Simulation summary

compound & case & functional & remark & H binding energy, E$_F$ at the valence band top of ZnO, reference interstitial H 5.5 Å into ZnO, positive when bound [eV] & binding energy (positive if bound) relative to interstitial H 5.5 Å into the ZnO, Fermi level at mid-gap of ZnO [eV] & dissociation energy to interstitial H 5.5 Å inside the ZnO, Fermi level at the bottom of the ZnO conduction band [eV] \\
\hline
Al on Zn's site with added H near the interface of amorphous Al2O3 on ZnO(11-20) & in the ZnO, 2.3 Å away from interface 1 & HSE06 hybrid DFT & one site in one model; not checked against measurements & 0.41 & 0.41 & 0.41 \\